First-principles data

According to B3LYP-D4/C-PCM, the aqueous cleavage of the Sn-O bond of Sn(OH)3-OZn(OH)(H2O)2 (a cluster model of an oxide of In, Ga, Zn or Sn, such as IGZO or ITO) by oxalic acid (3 further explicit waters, etchant at 1 mol/L, a path on which the metal first binds the new group) (remark: this method missed its lab check; the metal has fewer neighbors than in many solids, so may react far more easily than its film; the metal may hold too few waters; ωB97M-V's barriers on metals are below measured ones; forms with a further bridge, which can be much lower, were left out) has a Gibbs free energy increase at 25 °C between the two points that define the ωB97M-V barrier of 86.7 kJ mol⁻¹.
At the LAK + Landauer transport level, the CsCl-type IrAl(110) / 7 atomic planes of N-terminated rock-salt TaN(111) / CsCl-type IrAl(110) junction (listed from the bottom up, matched at 8:12:8 surface cells, strained by up to 3.2%, each crystal's close-packed rows turned from the last one's by 7° then 7°) (remark: the same calculation in r2SCAN missed its lab check on sharp joins of pure metals; an idealized interface; a form of nearly equal energy has another resistance; a layer is distorted or partly rebuilt; may not be converged; tunneling, so only an order of magnitude) shows a RA of 2400 fΩ m², a ⟨R⟩, average electron reflection probability of 99.8 % and a specific Landauer conductance (per unit area) of 0.0004159 ×10¹⁵ S/m².